Calculated properties

BaLaAu4 [I-4m2] by r²SCAN => mean Ba Bader volume 25.3 Å³, mean La Bader volume 23.8 Å³, mean Au Bader volume 28.2 Å³
Rb3VTe2Se2 [Fmm2] by r2SCAN+rVV10 => mean Rb Bader volume 30.3 Å³, mean V Bader volume 11.9 Å³, mean Te Bader volume 55.0 Å³, mean Se Bader volume 44.1 Å³
FrGeF5 [Imma] by r²SCAN => mean Fr Bader volume 38.1 Å³, mean Ge Bader volume 5.6 Å³, mean F Bader volume 15.9 Å³
Ba6AuZn5 [Cmmm] by r²SCAN => mean Ba Bader volume 30.6 Å³, mean Au Bader volume 39.7 Å³, mean Zn Bader volume 35.7 Å³
Sr2BiFeO6 [Fm-3m] by r2SCAN+U => mean Sr Bader volume 16.8 Å³, mean Bi Bader volume 11.6 Å³, mean Fe Bader volume 7.1 Å³, mean O Bader volume 13.5 Å³
ordered SrIr2Sn0.5Ge1.5 [P-4m2] by r²SCAN => mean Sr Bader volume 17.1 Å³, mean Ir Bader volume 23.8 Å³, mean Sn Bader volume 18.0 Å³, mean Ge Bader volume 16.0 Å³
CaCu2Ga [R-3m] by r²SCAN => mean Ca Bader volume 15.3 Å³, mean Cu Bader volume 19.4 Å³, mean Ga Bader volume 21.6 Å³
Mg3GaSn2 [C2/c] by r²SCAN => mean Mg Bader volume 7.7 Å³, mean Ga Bader volume 30.9 Å³, mean Sn Bader volume 39.1 Å³